DFT results

[SCAN] CuAlF4 (No. 215), at a pressure of 4 GPa: computed smallest direct gap = 0.955 eV
[SevenNet-0 (machine-learned potential)] GeCu3O4 (Pc) (remark: without LO-TO splitting): highest zone-center phonon = 712 cm⁻¹
[r²SCAN+D3(BJ)] SiSeS (No. 49): volume = 26.0 Å³ per atom
[optPBE-vdW] CoIr2Pd2 (No. 139): computed band gap = 0.00 eV
[r2SCAN] Cu5Al4 (No. 139), ε_[100] = -3%, uniaxial: density of states within about 0.2 eV of the Fermi level = 0.282 states/eV per atom, energy relative to the unstrained cell = 5.308 meV/atom, uniaxial stress, positive in tension = -5.062 GPa
[MGGAC] MnFeCo2Pb2 (Pmc21): density of states within about 0.4 eV of the Fermi level = 0.536 states/eV per atom, spin polarisation near the Fermi level = -37.07 %, largest spin moment on one atom = 3.741 μB
[rMS-RPBEl] V7Rh (No. 139), (001) biaxial strain, ε∥ = -3%, ε⊥ = 0: computed band gap = 0.00 eV
[PBEsol] UCo4In (No. 216): density = 12.11 g/cm³, mean distance to the nearest neighbour = 2.546 Å, lattice constant a = 6.860 Å, mean distance from the In site to its 16 nearest neighbours = 2.874 Å
[PBEsol] Cs3RhClF5 (No. 8): computed band gap = 1.90 eV
[OFR2] Mn8Sn (I4/mmm), -1% uniaxial strain along [001]: computed band gap = 0.00 eV
[RPA@r²SCAN] WNbSi3C5 (P3m1): formation energy = 0.13 eV per atom
[SevenNet-l3i5 (machine-learned potential)] Au7Co (No. 225) (remark: not the ground state): longitudinal speed of sound in a polycrystal = 3.213 km/s, transverse speed of sound in a polycrystal = 1.064 km/s, elastic Debye temperature = 139.3 K